Computed values

Experiment gives unstrained SiO2 (amorphous, fused quartz glass) a density of 2.2 g/cm³ (293 K). Calculations on SiO₂ (Ima2, no. 46) (-2% axial strain in the [100] direction) with PBEsol yield an a of 9.665 Å, a cell length b of 8.740 Å, a c-axis lattice parameter of 5.165 Å, a crystallographic density D_x of 1.829 g/cc, an average nearest-neighbor distance of 1.615 Å and a shortest O–X distance (X in the first shell) of 1.609 Å.
Calculations on InGaAlP₃ (Cm, no. 8) (+1% axial strain in the [010] direction) with PBEsol yield an a of 13.09 Å, a cell length b of 3.989 Å, a c-axis lattice parameter of 5.569 Å, a crystallographic density D_x of 3.841 g/cc, an average nearest-neighbor distance of 2.386 Å and a shortest In–X distance (X in the first shell) of 2.522 Å.
Calculations on In₃Al₂As₅ (Cm, no. 8) with PBE yield an a of 14.04 Å, a cell length b of 4.242 Å, a c-axis lattice parameter of 10.39 Å, a crystallographic density D_x of 4.761 g/cc, an average nearest-neighbor distance of 2.557 Å and a ∠(a, c) of the conventional cell of 119.4 deg.
Calculations on HfTi₄S₃Se₇ (P3m1, no. 156) (+2.4% biaxial strain parallel to (0001)) with r2SCAN+D3(BJ) yield an a of 3.630 Å, a c-axis lattice parameter of 29.37 Å, a crystallographic density D_x of 5.047 g/cc, an average nearest-neighbor distance of 2.538 Å, a shortest Ti–X distance (X in the first shell) of 2.445 Å and a distance from Ti to its farthest first-shell neighbor of 2.594 Å.
Calculations on YSc₂In₂N₅ (Imm2, no. 44) with r2SCAN yield an a of 3.285 Å, a cell length b of 4.681 Å, a c-axis lattice parameter of 16.34 Å, a crystallographic density D_x of 6.323 g/cc, an average nearest-neighbor distance of 2.286 Å and a shortest Sc–X distance (X in the first shell) of 2.262 Å.
Calculations on HfZr₂TaSe₈ (P2/m, no. 10) (-2.4% axial strain in the [001] direction) with PBE+D3(BJ) yield an a of 6.340 Å, a cell length b of 3.652 Å, a c-axis lattice parameter of 11.82 Å, a crystallographic density D_x of 7.118 g/cc, an average nearest-neighbor distance of 2.645 Å and a shortest Se–X distance (X in the first shell) of 2.609 Å.
Calculations on InGaPAs (I2₁2₁2₁, no. 24) (-1.5% axial strain in the [010] direction) with PBEsol yield an a of 5.778 Å, a cell length b of 5.665 Å, a c-axis lattice parameter of 11.65 Å, a crystallographic density D_x of 5.061 g/cc, an average nearest-neighbor distance of 2.440 Å and a shortest Ga–X distance (X in the first shell) of 2.381 Å.
Calculations on Co3NiSi8 (Cmmm) (at 15 GPa) with PBEsol yield an a of 7.347 Å, a cell length b of 10.42 Å, a c-axis lattice parameter of 3.682 Å, a crystallographic density D_x of 5.423 g/cc, an average nearest-neighbor distance of 2.244 Å and a shortest Ni–X distance (X in the first shell) of 2.268 Å.